{"formula": "Ca2As2O7", "sg": "P-1, No. 2", "xc": "r2SCAN", "median energy of optical transitions [eV]": 10.52}
{"formula": "Ga4Al4P5As3", "sg": "Pmm2, No. 25", "case": "8 GPa", "xc": "M11-L", "median energy of optical transitions [eV]": 5.086}
{"formula": "ZnGeP2", "sg": "Fdd2, No. 43", "xc": "AM05", "median energy of optical transitions [eV]": 3.943}
{"formula": "Sb2Te3", "sg": "P21/m, No. 11", "xc": "rev-vdW-DF2", "median energy of optical transitions [eV]": 1.278}
{"formula": "cesium potassium thallium chloride (CsK2TlCl4)", "sg": "P2/m, No. 10", "xc": "HSE06+BSE", "median energy of optical transitions [eV]": 7.231}
{"formula": "titanium cobalt iridium antimonide (Ti4Co3IrSb4)", "sg": "P-43m, No. 215", "xc": "TASK", "median energy of optical transitions [eV]": 3.415}
{"formula": "LaHfSbO6", "sg": "P312", "case": "+1% biaxial strain in the (11-20) plane", "xc": "PBEsol", "median energy of optical transitions [eV]": 8.381, "E_strain [meV atom⁻¹]": 1.453, "mean biaxial stress (tension positive) [GPa]": 1.836}
{"formula": "In2GaAlN4", "sg": "Amm2", "xc": "PBEsol", "median energy of optical transitions [eV]": 5.749}
{"formula": "Xe", "sg": "Im-3m, No. 229", "xc": "G0W0+BSE", "median energy of optical transitions [eV]": 10.92}
{"formula": "BeAg2F4", "sg": "I-42m", "xc": "r2SCAN", "median energy of optical transitions [eV]": 10.09}
{"formula": "mercury molybdenum oxide (HgMoO4)", "sg": "P2/c, No. 13", "xc": "PBEsol", "remark": "doubtful: two programs disagree under PBEsol", "median energy of optical transitions [eV]": 4.515}
{"formula": "BaGeAs2O8", "sg": "C2/m, No. 12", "case": "+1.6% biaxial strain in (001), no Poisson relaxation", "xc": "PBEsol", "median energy of optical transitions [eV]": 9.290, "E_strain [meV atom⁻¹]": 3.834, "mean biaxial stress (tension positive) [GPa]": 3.069}
{"formula": "rubidium barium phosphide (RbBaP)", "sg": "F-43m, No. 216", "xc": "PBEsol", "median energy of optical transitions [eV]": 3.299, "VRH Poisson's ratio": 0.320, "polycrystalline longitudinal sound velocity [km s⁻¹]": 3.197, "speed of sound (shear waves, polycrystal) [km s⁻¹]": 1.644, "Debye temperature (elastic) [K]": 163.2}
{"formula": "vanadium cobalt nickel silicide (VCoNiSi3)", "sg": "R3m, No. 160", "case": "+1.5% [1-100] uniaxial strain", "xc": "r2SCAN", "median energy of optical transitions [eV]": 2.581, "E_strain [meV atom⁻¹]": 2.553, "uniaxial stress (tension positive) [GPa]": 4.178}
{"formula": "CdPb3SSe3", "sg": "Amm2, No. 38", "case": "Amm2 configuration", "xc": "rMGGAC", "median energy of optical transitions [eV]": 3.666}
{"formula": "Pb5ZnS3Te3", "sg": "P3m1", "xc": "PBEsol", "median energy of optical transitions [eV]": 2.235}